Within PBE, Mg5Zn2O7 [No. 12] (-1.5% isotropic strain within the (100) plane) is found to have a longest distance from O to its first shell of neighbours of 2.173 Å and a strain normal to the (100) plane of 0.888 %.